r2SCANh run on B1 gallium(III) nitride finished: ε∞ = 6.86, lowest optical phonon frequency at Γ = 262 cm-1, max. Gamma-point phonon frequency (incl. LO/TO splitting) = 696 cm-1 [measured: GaN (hexagonal, P63mc): electronic permittivity 5.35 (298 K)]
DFT-r2SCAN run on CuBe2AlO4 (space group P-3m1) finished: D_calc = 4.32 g/cm³, E_compound − E_competing phases = 2 meV/atom, atomisation energy per atom = 5.94 eV/atom
DFT-PBEsol run on L10 ZrHg finished: magnetic moment = 0.0 μ_B/atom
r2SCAN+rVV10 run on Cs3BiSe3 (space group P213) finished: D_calc = 4.79 g/cm³, E_compound − E_competing phases = -57 meV/atom, atomisation energy per atom = 3.01 eV/atom